[DFT (r2SCAN)] Ba2RhO4 (space group I4/mmm) (remark: the magnetic order is undecided): net moment = 0.16 μB per atom
[DFT (r2SCAN)] KY3Zn4Te2 (space group R3m): net moment = 0.00 μB per atom
[r2SCAN+rVV10] LiCaP (space group P4/nmm): net moment = 0.00 μB per atom
[r2SCAN+U] NiCrF6 (space group R-3): net moment = 0.00 μB per atom
[DFT (r2SCAN)] Sc6IrTe2 (space group P-62m) (remark: the magnetic order is undecided): net moment = 0.09 μB per atom
[r2SCAN+rVV10] Ba2NbSbO6 (space group R3): net moment = 0.00 μB per atom
[r2SCAN+rVV10] Cs6PtTe2 (space group P-62m): net moment = 0.00 μB per atom
[DFT (r2SCAN)] Tc2BH (space group P63/mmc): net moment = 0.00 μB per atom
[hybrid DFT (HSE06)] rhombohedral lanthanum aluminate: net moment = 0.00 μB per atom
[r2SCAN+rVV10] Rb2Lu2HfO6 (space group C2/m): net moment = 0.00 μB per atom
[r2SCAN+rVV10] Li2ZnSe2 (space group P3m1): net moment = 0.00 μB per atom
[DFT (r2SCAN)] YNiGa2 (space group Cmcm): net moment = 0.00 μB per atom
[r2SCAN+rVV10] CaP2Br2 (space group P21): net moment = 0.00 μB per atom
[DFT (r2SCAN)] K3Sc2V3O12 (space group Ia-3d): net moment = 0.00 μB per atom
[DFT (r2SCAN)] α-RhBi2: net moment = 0.00 μB per atom
[DFT (r2SCAN)] Ti4AlSiC2 (space group P-6m2): net moment = 0.00 μB per atom